DFT results

Q: What does r2SCAN + one-dimensional multiphonon theory with HSE06 coupling give for V_Ge–H_i in zinc blende SiGe (an ordered alloy, net spin 0 μB at charge -1 and 1 μB at charge -2) (remark: the same atoms are lower as another defect; the spin is unsure; from an extrapolated curve; other routes probably dominate; such values missed their lab check badly, and real capture can be far faster)?
A: The direct multiphonon-emission cross section for valence-band hole capture at room temperature, q = -2 is 1.5e-22 cm².

Q: What does r2SCAN + one-dimensional multiphonon theory with HSE06 coupling give for Ga_Si–V_Si in 4H-SiC (on the hexagonal site of Si and the hexagonal site of Si, net spin 2 μB at charge -1 and 3 μB at charge -2) (remark: the same atoms are lower as another defect; the spin is unsure; may be a broken-symmetry spin state; the pair isn't bound at some charges; other routes probably dominate; such values missed their lab check badly, and real capture can be far faster)?
A: The direct multiphonon-emission cross section for valence-band hole capture at room temperature, q = -2 is 3.2e-20 cm².

Task: estimate the r2SCAN + one-dimensional multiphonon theory with HSE06 coupling result for Se_O in monoclinic ZrO2 (space group P2_1/c) (on the O site with 3 Zr neighbours at a mean 2.09 Å, net spin 0 μB at charge +4 and 1 μB at charge +3, in a metastable form at charge +4) (remark: it has rearranged away from the named sites; one charge is never the lowest (negative U); other routes probably dominate; depends on where the coupling is taken; such values missed their lab check badly, and real capture can be far faster).
Answer: electron trapping cross-section at room temperature, direct multiphonon mechanism, trap charge +4 before capture 4.5e-18 cm²

Q: What does HSE06 + one-dimensional multiphonon theory give for Hf on Si's site next to interstitial F in α-quartz SiO2 (space group P3221) (net spin 0 μB at charge +1 and 1 μB at charge 0, in a metastable form at charge +1) (remark: the same atoms are lower as another defect; one vibration describes it poorly; from an extrapolated curve; other routes probably dominate; such values missed their lab check badly, and real capture can be far faster)?
A: The electron trapping cross-section at room temperature, direct multiphonon mechanism, trap charge +1 before capture is 2.6e-19 cm², the electron trapping cross-section at 150 K, direct multiphonon mechanism, trap charge +1 before capture is 2.3e-20 cm², the electron trapping cross-section at 450 K, direct multiphonon mechanism, trap charge +1 before capture is 2.4e-18 cm², the nonradiative electron capture coefficient at room temperature, direct multiphonon emission, for a center initially in charge state +1 is 4.4e-12 cm³/s and the local Arrhenius activation energy of the electron-capture cross-section σn at about 300 K, trap charge +1 before capture is 0.13 eV.

Q: What does DD-r2SCAN + one-dimensional multiphonon theory with HSE06 coupling give for Cr on Ge's site in rutile GeO2 (space group P42/mnm) (net spin 2 μB at charge 0 and 3 μB at charge -1) (remark: other routes probably dominate; such values missed their lab check badly, and real capture can be far faster)?
A: The direct multiphonon-emission cross section for valence-band hole capture at room temperature, q = -1 is 1e-15 cm².

Q: What does DD-r2SCAN + one-dimensional multiphonon theory with HSE06 coupling give for B_Ge–N_Ge in α-Ge (net spin 2 μB at charge -2 and 1 μB at charge -3) (remark: one charge is never the lowest (negative U); the spin is unsure; it has rearranged away from the named sites; the pair isn't bound at some charges; the carrier changes its orbital on the way; such values missed their lab check badly, and real capture can be far faster)?
A: The electron trapping cross-section at room temperature, direct multiphonon mechanism, trap charge -2 before capture is 3.5e-16 cm².

Q: What does DD-r2SCAN + one-dimensional multiphonon theory with HSE06 coupling give for Pt_i in zinc blende GaAs (space group F-43m) (net spin 1 μB at charge +1 and 0 μB at charge 0) (remark: from an extrapolated curve; near or past the s-wave limit, so it only shows fast capture; such values missed their lab check badly, and real capture can be far faster)?
A: The direct multiphonon-emission cross section for valence-band hole capture at room temperature, q = 0 is 1.4e-13 cm².

Task: estimate the HSE06 + one-dimensional multiphonon theory result for S_N–Sn_Ga in hexagonal GaN (net spin 0 μB at charge +2 and 1 μB at charge +1, in a metastable form at charge +2) (remark: the pair isn't bound at some charges; from an extrapolated curve; near or past the s-wave limit, so it only shows fast capture; such values missed their lab check badly, and real capture can be far faster).
Answer: electron trapping cross-section at room temperature, direct multiphonon mechanism, trap charge +2 before capture 3.7e-13 cm², electron trapping cross-section at 150 K, direct multiphonon mechanism, trap charge +2 before capture 1.8e-13 cm², electron trapping cross-section at 450 K, direct multiphonon mechanism, trap charge +2 before capture 4.5e-13 cm², nonradiative electron capture coefficient at room temperature, direct multiphonon emission, for a center initially in charge state +2 9.6e-06 cm³/s and local Arrhenius activation energy of the electron-capture cross-section σn at about 300 K, trap charge +2 before capture 0.02 eV

Task: estimate the r2SCAN + one-dimensional multiphonon theory with HSE06 coupling result for Tc_Al in w-AlN (net spin 5 μB at charge -1 and 4 μB at charge -2) (remark: such values missed their lab check badly, and real capture can be far faster).
Answer: electron trapping cross-section at room temperature, direct multiphonon mechanism, trap charge -1 before capture 6.6e-18 cm²

Q: What does r2SCAN + one-dimensional multiphonon theory with HSE06 coupling give for V_O in theta-Al2O3 (space group C2/m) (on the O site with 3 Al neighbours at a mean 1.79 Å, net spin 1 μB at charge +1 and 0 μB at charge 0, in a metastable form at charge +1) (remark: one charge is never the lowest (negative U); other routes probably dominate; such values missed their lab check badly, and real capture can be far faster)?
A: The electron trapping cross-section at room temperature, direct multiphonon mechanism, trap charge +1 before capture is 4e-19 cm².

Task: estimate the DD-r2SCAN + one-dimensional multiphonon theory with HSE06 coupling result for C_Si–V_N in beta-Si3N4 (on the N site with 3 Si neighbours at a mean 1.73 Å, net spin 1 μB at charge +2 and 0 μB at charge +1) (remark: one charge is never the lowest (negative U); such values missed their lab check badly, and real capture can be far faster).
Answer: direct multiphonon-emission cross section for valence-band hole capture at room temperature, q = +1 3.8e-20 cm²

Task: estimate the DD-r2SCAN + one-dimensional multiphonon theory with HSE06 coupling result for Al on Zr's site in HfZrO4 (space group Pc) (net spin 1 μB at charge 0 and 0 μB at charge -1) (remark: the same atoms are lower as another defect; the host also self-traps holes; from an extrapolated curve; near or past the s-wave limit, so it only shows fast capture; such values missed their lab check badly, and real capture can be far faster).
Answer: direct multiphonon-emission cross section for valence-band hole capture at room temperature, q = -1 2.8e-13 cm²

Q: What does r2SCAN + one-dimensional multiphonon theory with HSE06 coupling give for P_O in wurtzite ZnO (net spin 0 μB at charge +5 and 1 μB at charge +4, in a metastable form at charge +5) (remark: it has rearranged away from the named sites; the same atoms are lower as another defect; one charge is never the lowest (negative U); an unsure charge correction; from an extrapolated curve; near or past the s-wave limit, so it only shows fast capture; such values missed their lab check badly, and real capture can be far faster)?
A: The electron trapping cross-section at room temperature, direct multiphonon mechanism, trap charge +5 before capture is 3.3e-11 cm².

Task: estimate the DD-r2SCAN + one-dimensional multiphonon theory with HSE06 coupling result for a vacancy of B in BN (space group F-43m) (net spin 3 μB at charge 0 and 2 μB at charge -1) (remark: from an extrapolated curve; other routes probably dominate; such values missed their lab check badly, and real capture can be far faster).
Answer: direct multiphonon-emission cross section for valence-band hole capture at room temperature, q = -1 1.4e-21 cm²

Task: estimate the HSE06 + one-dimensional multiphonon theory result for Ag_In in cubic In2O3 (on the In site with 6 O neighbours at a mean 2.19 Å, net spin 0 μB at charge 0 and 1 μB at charge -1) (remark: the host also self-traps holes; other routes probably dominate; such values missed their lab check badly, and real capture can be far faster).
Answer: direct multiphonon-emission cross section for valence-band hole capture at room temperature, q = -1 5.3e-17 cm², direct multiphonon-emission cross section for valence-band hole capture at 150 K, q = -1 2.8e-17 cm², direct multiphonon-emission cross section for valence-band hole capture at 450 K, q = -1 1.3e-16 cm², hole capture coefficient Cp at room temperature by direct multiphonon capture, initial charge state -1 2.8e-10 cm³/s and apparent activation energy Eσ for hole capture at charge -1, from the cross-section near 300 K 0.05 eV

Q: What does HISS + one-dimensional multiphonon theory with HSE06 coupling give for As_Si–Cl_i in diamond cubic Si (net spin 0 μB at charge +2 and 1 μB at charge +1) (remark: one charge is never the lowest (negative U); the pair isn't bound at some charges; such values missed their lab check badly, and real capture can be far faster)?
A: The direct multiphonon-emission cross section for valence-band hole capture at room temperature, q = +1 is 5.2e-20 cm².